DFT results

Compound	Space group	Case	Functional	Remark	Result
InAl2NAs2	P3m1	(11-20) surface, 9.6 Å film	N12-SX	-	computed energy gap 1.39 eV
LaAu4Sb	F-43m	neutral La vacancy, 24-atom cell	MS0	-	DOS within ~0.4 eV of EF 0.374 states/eV per atom
Sr-Ag-Ga compound Sr2Ag2Ga	C2/c	(100) facet, 10.0 Å film	r2SCAN	-	average nearest-neighbor distance 2.909 Å; separation of the film's two opposite outermost atomic planes 8.321 Å; shortest interatomic distance 2.689 Å
Cs2RbAlCl6 (cesium rubidium aluminum chloride)	Fm-3m	point defect Rb_i^{0}, 30-atom cell, from the pure elements	MACE-MPA-0+D3(BJ) (machine-learned potential)	-	formation energy -0.34 eV
InRhO3	Pnma	(001) surface, 5.3 Å film	r2SCAN	-	IP 5.31 eV
Ru-Ni compound Ru5Ni	R32	point defect Co_Ni, 1 in 4	HSE06	-	energy of substitution 0.65 eV
SrCa5Se6 (strontium calcium selenide)	C2/m	(010) facet, 18.9 Å film	r2SCAN	-	surface energy 0.91 J m⁻²
ordered Mg0.75Cd0.25Se	P-43m	-	vdW-DF3-opt1	-	electron effective mass 0.16 m_0
IrCoSi (iridium cobalt silicide)	P4/nmm	point defect Ag_Ir, 1 in 8	r2SCAN	-	lattice parameter along the a axis 3.553 Å; unit-cell parameter c 5.844 Å; ⟨dNN⟩ (dopant site, 9-fold coordination) 2.665 Å; per-atom volume change ΔV/V0 1.071 %
NaAgC2 (sodium silver carbide)	P4/mmm	-	HSEsol	-	volume per atom 18.3 Å3/atom
HfTe2 (hafnium telluride)	P63mc	point defect Ta_Hf, 1 in 8	vdW-DF-cx	doubtful	DOS within ~0.4 eV of EF 0.292 states/eV per atom
Hf2ZrS4Se2	P3m1	Br substituting for Se (next to 3 Hf), 1 in 8	DD-r2SCANH	-	computed HOMO-LUMO gap 0.000 eV
La8P3NTe4	R-3m	neutral La interstitial, 32-atom cell	r2SCAN	-	largest displacement magnitude among host-lattice atoms 0.473 Å
Cr2CoC (chromium cobalt carbide)	Pnma	(010) facet, 9.7 Å film	mBEEF	doubtful	computed energy gap 0.00 eV
Sc-Ga-Sn compound Sc2GaSn3	I41/amd	(001) facet, 15.1 Å film	r2SCAN	-	surface energy 0.89 J m⁻²
InGa3Al2Sb6 (indium gallium aluminum antimonide)	P2	point defect Ge_Ga (6-fold site), 1 in 12	EV93	-	DOS within ~0.4 eV of EF 0.377 states/eV per atom